Crystal; Space group; Functional; Remark; Result
Bi₂RuFeO₆; Pmm2, #25; rev-vdW-DF2; doubtful; magnetic moment 0.33 μB/atom
Sc4AlInN6; C2; r2SCAN meta-GGA; -; formation energy -1.61 eV/atom